Simulation summary

Zr3TiN (space group Pm-3m) / SCAN / mean atomic volume 18.1 Å³/atom